Simulation summary

* OsSc2Mg3 (space group P4/mmm): SevenNet-0 (machine-learned potential) formation energy -0.24 eV/atom